Calculated properties

Compound, Space group, System, Functional, Remark, Result
an O vacancy with 2 Y in place of 2 Hf beside it near the interface of monoclinic HfO2(001) on amorphous SiO2, -, 0.7 Å into the monoclinic HfO2 from interface 1, DFT (r2SCAN), one site in one model; the same calculation in HSE06 missed its lab check, transition level above valence band of monoclinic HfO2 (0/-1) 4.36 eV
AlAs, -, "Ru_i diffusion, path: the lowest for long-range travel, charge 0", DFT (r2SCAN), not checked against measurements, migration barrier 1.47 eV; migration volume (positive if pressure raises the barrier) 8.5 Å³; slope of the migration barrier with tensile biaxial strain in the (001) plane (minimum over orientations) -67 meV/%; slope of the migration barrier with tensile biaxial strain in the (001) plane (maximum over orientations) -22 meV/%; slope of the migration barrier with tensile strain under uniaxial stress along [110] (minimum over orientations) -33 meV/%; slope of the migration barrier with tensile strain under uniaxial stress along [110] (maximum over orientations) -5 meV/%
beta-Ga2O3, "C2/m, #12", "Be_Ga-F_O, charge 0, at a 4-fold site of Ga and a 3-fold site of O, Cs symmetry", HSE06 at r2SCAN's lattice, -, mean distance from Be to 3 O neighbours (for the defect's Be) 1.588 Å; mean distance from F to 2 Ga neighbours (for the defect's F) 2.021 Å
non-crystalline In–Ga–Zn oxide with [In]:[Ga]:[Zn] = 4:2:3, -, "O atom (bonded to 2 In, 1 Ga and 1 Zn; 3.04 Å from the defect) at an O vacancy (charge 0; the missing O was bonded to 1 In, 1 Ga and 1 Zn; nearest metals Ga at 1.7 Å, Zn at 1.9 Å, In at 2.4 Å, Zn at 3.0 Å and Zn at 3.5 Å)", HSE06 on r2SCAN geometries, such values missed their lab check; a learned potential made the glass, quadrupole coupling C_Q of ¹⁷O 2.92 MHz
amorphous GaZnO_x (Ga/Zn = 5/1), -, "O atom (neighbours Ga at 1.84 Å (which has 4 O), Ga at 1.85 Å (4 O), Ga at 2.15 Å (5 O)), pristine structure from quench run 1, 1 eV line broadening, absolute energy scale set by the measured peak of ZnO", r2SCAN with half a core hole, such values missed their lab check; a learned potential made the glass, onset of the O K-edge absorption (where the cross-section reaches 0.25 Mb) 532.54 eV; centroid of the O K-edge absorption (over 528 to 548 eV) 539.13 eV; peak energy of the O K-edge absorption (1st of 4 peaks) 534.4 eV; peak energy of the O K-edge absorption (2nd of 4 peaks) 536.7 eV; peak energy of the O K-edge absorption (3rd of 4 peaks) 539.7 eV; peak energy of the O K-edge absorption (4th of 4 peaks) 547.3 eV
(101) surface of α-cristobalite SiO2 with a single-silanol density of 4.9 nm⁻², -, "Al atom (bonded to 3 I, and to O of the surface) of intact adsorbed AlI3, coverage = 0.61/nm2", r2SCAN+rVV10, -, shortest bond length Al-I 2.50 Å; longest bond length Al-I 2.54 Å; bond length Al-O (to the surface) 1.86 Å; height above the adsorbate-free surface's top heavy atom 1.7 Å
amorphous In-Zn oxide (In:Zn = 1:1), -, "O atom (bonded to 2 In and 2 Zn; 3.97 Å from the defect) at interstitial H (charge +1; as a hydroxyl; nearest metals In at 2.6 Å, In at 2.7 Å, In at 2.8 Å, Zn at 3.0 Å and In at 3.1 Å)", DFT (r2SCAN), such values missed their lab check; a learned potential made the glass, quadrupole coupling C_Q of ¹⁷O 3.14 MHz; field-gradient asymmetry η 0.59
twofold-coordinated N with a dangling bond (bonded to two Si) near the Si3N4/Si(001) interface, -, "0.4 Å into the Si from interface 1, total charge 0, reaction: N• + H2 → N-H + H", HISS, one path at one site in one model; not checked against measurements, reaction energy from separated reactants to separated products 0.22 eV
amorphous InZnO_x (In/Zn = 5/1), -, "In atom (bonded to 5 O; 2.77 Å from the defect) at two interstitial H from a split H2 (charge 0; as one H on metal and a hydroxyl; the metals nearest to either H are In at 1.8 Å, Zn at 2.3 Å, Zn at 2.4 Å, In at 2.8 Å and In at 2.8 Å)", LAK on r2SCAN geometries, "such values missed their lab check, which had only other elements; a learned potential made the glass", quadrupole coupling C_Q of ¹¹⁵In 299 MHz
CH2NH* dissociation to CH2* + NH* on NiAl(100)-Al, -, -, optB88-vdW//rev-vdW-DF2, the same calculation in rev-vdW-DF2 missed its lab check, activation barrier from the adsorbed reactant 1.35 eV; energy of the transition state relative to the gas-phase reactant -1.54 eV
hydroxylated m-HfO2(-111) with 2.3 terminal and 2.3 bridging OH groups per nm², -, "band of the symmetric W-F stretch of F bonded to W (one mode per cell) at the reacting site after the step O-H* + WF6 → O-WF5* + HF, simulation cell of 1.3 nm²", rev-vdW-DF2, "not checked against measurements; other bonds also changed, which the equation doesn't show; the product may have lower forms", "infrared intensity (per cell, field normal to the surface) 45 km/mol"
initially clean Mo(100) after adsorption of 5.1 H atoms per nm², -, cell area 0.79 nm², rev-vdW-DF2//r2SCAN+rVV10, "a rebuilt layer, which a real surface needn't reach; r2SCAN+rVV10 missed its lab check on level shifts; r2SCAN+rVV10's magnetism here may be an artefact", work function 4.72 eV; change in work function from the unmodified surface 0.36 eV
hexagonal TiB2, "P6/mmm, #191", "Ca impurity, chemical potentials bounded by the elemental phases or spontaneous vacancy formation, competing compounds not considered", PBEsol on r2SCAN geometries, the same calculation in r2SCAN missed its lab check; may not be converged with the cell's size; this route is in doubt, "equilibrium activation energy of diffusion by Ti vacancies, from its most stable site (Ti-rich) 11.80 eV; equilibrium activation energy of diffusion by Ti vacancies, from its most stable site (B-rich) 8.41 eV"
gaseous BMe2(NSi2H6), -, name: (disilylamino)dimethylborane, G0W0@ωB97X-D3(BJ)//ωB97X-D3(BJ), -, "binding energy of occupied level 7 (counted from the highest, with levels of like energy grouped) 13.3 eV; binding energy of occupied level 8 (counted from the highest, with levels of like energy grouped) 13.8 eV; binding energy of occupied level 9 (counted from the highest, with levels of like energy grouped) 14.3 eV; binding energy of occupied level 10 (counted from the highest, with levels of like energy grouped) 14.6 eV; binding energy of occupied level 11 (counted from the highest, with levels of like energy grouped) 15.0 eV; binding energy of occupied level 12 (counted from the highest, with levels of like energy grouped) 15.6 eV"
decomposition of adsorbed CHC(O)CCHCO to adsorbed CHCC(CH)O and adsorbed CO on the Ir(100) surface, -, -, harmonic transition-state theory on optB88-vdW//rev-vdW-DF2, the same calculation in rev-vdW-DF2 missed its lab check on barriers, "log10 of the forward rate constant in s⁻¹ (200 °C) 10.5; log10 of the forward rate constant in s⁻¹ (300 °C) 10.9; log10 of the forward rate constant in s⁻¹ (400 °C) 11.2; log10 of the backward rate constant in s⁻¹ (300 °C, per site at unit coverages) 1.7"
conversion of Ga(OH)2(NHGaF(OH)(H2O))(H2O) into Ga(OH)2(NH2)(H2O) and GaFCl(OH)(H2O) by reaction with HCl in water, -, "un-ionized molecules at 1 M in pure water, without explicit solvation", PBE0-D3(BJ)/SMD//B3LYP-D4, checked against only a few measurements, Gibbs energy of reaction at 25 °C -62.8 kJ/mol
cubic Y2O3, "Ia-3, #206", "F_O-Hf_Y, global-minimum configuration found for each charge state", hybrid DFT (HSE06), not checked against measurements, "relaxation volume (charge -1, Fermi level at the valence band top) 3.4 Å³; relaxation volume (charge -1, Fermi level at the conduction band bottom) -1.2 Å³"
GaAs, -, "Au_Ga, total spin moment of 1 μB in the -1 charge state and 0 μB in the -2 charge state", DFT (r2SCAN), such energies were too low in their lab check, vertical emission energy if radiative (electron capture at charge -1) 0.24 eV; vertical photoionization energy (electron release from charge -2) 0.44 eV; vertical emission energy if radiative (hole capture at charge -2) 0.52 eV; vertical photoionization energy (hole release from charge -1) 0.72 eV
bare Al(111), -, "band of the antisymmetric Si-C stretch of CH3 bonded to Si (one mode per cell) at the reacting site after the step SiMe3* → SiMe2* + Me* (earlier: SiMe3(NMe2) dissociates at its bond to NMe2), 1.1 nm² cell", DFT-PBEsol, such values missed their lab check in r2SCAN+rVV10; the product may have lower forms, harmonic wavenumber 632 cm-1
breaking of the Si-O bond in Si(OH)F2-OH with HF2⁻ as the aqueous etching species, -, "3 additional explicit H₂O, etchant at 1 mol L⁻¹, associative reaction path", r2SCAN-D4/SMD//B3LYP-D4, this method missed its lab check, "Gibbs energy of the third transition state relative to the separated reactants (Si-O breaks, 25 °C) 14.6 kJ/mol; Gibbs energy of the product complex relative to the separated reactants (25 °C) -25.6 kJ/mol"
antiferrodistortive TiSrO3, -, "Rh_Ti, total spin moment of 2 μB in the +1 charge state and 1 μB in the 0 charge state", HISS, depends on the cell's size; may include a distortion of the host itself; such values missed their lab check, "relaxation energy (charge +1, from the geometry of charge 0) 0.94 eV; Huang Rhys factor (charge +1, from the geometry of charge 0) 17; effective phonon energy (charge +1, along the +1/0 configuration coordinate) 47 meV; relaxation energy (charge 0, from the geometry of charge +1) 1.00 eV; Huang Rhys factor (charge 0, from the geometry of charge +1) 18; effective phonon energy (charge 0, along the +1/0 configuration coordinate) 48 meV"
sapphire (Al2O3), -, "C_Al-Ca_Al, charge -3, spin 1/2, about C1 symmetry, nucleus: Ca with 6 O at 2.06 to 2.40 Å and 1 C at 2.75 Å, part of the defect, 2.75 Å from the atom with the most spin", hybrid DFT (HSE06), the isotropic part lacks core polarization, principal ⁴³Ca hyperfine value (smallest in size) 0.33 MHz; principal ⁴³Ca hyperfine value (middle in size) 0.64 MHz; principal ⁴³Ca hyperfine value (largest in size) 0.82 MHz
WN, Pm-3m, "C trapped at a vacancy of W, C next to 5 W", r2SCAN+rVV10 on rescaled r2SCAN geometries, not checked against measurements, "binding energy of interstitial C to the vacancy (positive if they attract, without zero-point energy) 1.06 eV; binding energy of interstitial C to the vacancy (positive if they attract, with zero-point energy from r2SCAN) 1.06 eV"
wurtzite GaN, P63mc, "Fe on Ga's site next to Mg on Ga's site, charge 0, spin 2, about Cs symmetry, nucleus: Ga with 4 N at 1.91 to 1.98 Å, 3.21 Å from the atom with the most spin, mean of 2 alike", hybrid DFT (HSE06), the isotropic part lacks core polarization, isotropic ⁶⁹Ga hyperfine coupling a 10.2 MHz; axial ⁶⁹Ga hyperfine coupling b (A∥ = a + 2b) 1.09 MHz
Si3H8* → SiH3SiHSiH3* + H* on Si-terminated C54-TiSi2(111) with 5.9 I/nm² preadsorbed, -, A = 1.36 nm², rev-vdW-DF2, "this method missed its lab check on clean surfaces' barriers; the surface itself rearranges; the layer rearranges into a higher form than its reference, and a lower one may exist; the layer has a lower arrangement that the search missed", reverse activation barrier from the separately adsorbed products 1.19 eV
4H-SiC, "P63mc, #186", "As_Si-Sc_Si, Si(h) and Si(k) sites, total magnetization 1 μ_B (q = +1) and 0 μ_B (q = 0)", HISS, this method missed its lab check, transition level above valence band (+1/0) 0.43 eV; transition level below conduction band (+1/0) 3.25 eV
the gas-phase ligand exchange MoO2Br2 + GeH4 → MoH(O)2Br + GeH3Br, -, -, transition-state theory with Eckart tunneling on CCSD(T)//ωB97X-D3(BJ), "not checked against measurements; its basis overbinds saddles with such heavy atoms, so the barrier is probably too low", "log10 of the rate constant in cm³ molecule⁻¹ s⁻¹ (100 °C, high-pressure limit) -30.5; log10 of the rate constant in cm³ molecule⁻¹ s⁻¹ (200 °C, high-pressure limit) -26.8; log10 of the rate constant in cm³ molecule⁻¹ s⁻¹ (300 °C, high-pressure limit) -24.4; log10 of the rate constant in cm³ molecule⁻¹ s⁻¹ (400 °C, high-pressure limit) -22.7"
Cr adatom on bare TiC(100), -, -, transition-state theory on RPBE with r2SCAN+rVV10's prefactor, the same calculation in r2SCAN+rVV10 missed its lab check on barriers, rate per path of hopping in the easiest direction (25 °C) 1.5e+09 s⁻¹; rate per path of hopping in the easiest direction (100 °C) 5.1e+09 s⁻¹; rate per path of hopping in the easiest direction (250 °C) 2e+10 s⁻¹
amorphous InGaO_x (In/Ga = 3/1), -, "O atom (bonded to 3 In at 2.09 to 2.14 Å), quenched, defect-free, sample ID 6", r2SCAN with semicore states, such values missed their lab check; a learned potential made the glass, quadrupole coupling C_Q of ¹⁷O 5.26 MHz
a-C:H (36% H) containing one added Mg atom, -, "total charge 0, sample mean over the set of cells", PBEsol on r2SCAN geometries, "not checked against measurements; the glass is a bond-switching model; a lower path may be missing; the glass settles at the lowest site, which raises the barrier", barrier to migrate 10 Å from its lowest site 2.00 eV
SiH3–H bond-breaking step SiH4* → SiH3* + H* on Si-terminated t-MoSi2(112) with 1.8 C6H6 nm⁻² preadsorbed, -, A = 1.65 nm², harmonic transition-state theory on RPBE//rev-vdW-DF2, "the reactant is unbound in this method, so this means little", log10 of the forward rate constant in s⁻¹ (200 °C) 6.4; log10 of the forward rate constant in s⁻¹ (300 °C) 7.2; log10 of the forward rate constant in s⁻¹ (400 °C) 7.8
atomic Cl adsorbed on Co/Si-terminated CoSi(100) precovered with 1.9 (EtCp) per nm², -, A = 1.56 nm², RPBE//rev-vdW-DF2, the same calculation in rev-vdW-DF2 missed its lab check on clean surfaces; the clean surface's cell may differ in width, change in adsorption energy from the clean surface (positive if weaker) -0.10 eV